Computed values

DFT-PBEsol run on rhombohedral copper gallium disulfide (space group R-3m) finished: bulk elastic modulus = 77 GPa [experimental value: CuGaS2 (chalcopyrite, I-42d): bulk modulus 97 GPa]
DFT-r2SCAN run on monoclinic Sn2PbSi (space group C2) finished: bulk elastic modulus = 46 GPa
DFT-r2SCAN run on tetragonal BaZnGa (space group P4/nmm) finished: bulk elastic modulus = 25 GPa
DFT-PBEsol run on HfAl2 (space group P6/mmm) finished: bulk elastic modulus = 117 GPa